Computed values

ScAg2, (001) surface slab, about 14 Å thick, with Zn for the outermost Ag by PBE -> work function Φ 4.46 eV
Ta2NbC3 (10-10) surface [P-3m1], 5.4 Å film by PBE -> work function Φ 4.32 eV
Co2B (101) surface [I4/mcm], 4.8 Å film by LDA -> work function Φ 5.20 eV
Mo2Se2TeS, Sn_Mo (next to 2 Mo, 2 S, 3 Se and 1 Te) in a sheet, 1 in 12 by optB88-vdW (remark: doubtful) -> work function Φ 5.14 eV
WCoB (001) surface [Pnma], 6.6 Å film by PBE -> work function Φ 4.19 eV
rock-salt GaN (001) surface [Fm-3m], 6.4 Å film by r2SCAN+D3(BJ) -> work function Φ 4.89 eV [experiment: GaN (P63mc): work function = 4.1 eV]
TiNbSi2 (100) surface [Immm], 7.1 Å film by PBE -> work function Φ 3.97 eV
TaSi2C2Sn (11-20) surface [P3m1], 9.3 Å film by r2SCAN -> work function Φ 4.54 eV
TiIrO4, (100) surface slab, about 10 Å thick ({110} on the underlying tetragonal axes), with Se for the outermost O by LDA -> work function Φ 6.02 eV
VCoCu (010) surface [Imm2], 7.0 Å film by PBE -> work function Φ 4.09 eV
Si4CGe3 (010) surface [Cm], 5.5 Å film by r2SCAN+D3(BJ)-ATM -> work function Φ 5.11 eV
CoFe, (010) film, about 10 Å thick ({110} on the underlying cubic axes), with W for the outermost Fe by PBEsol -> work function Φ 4.92 eV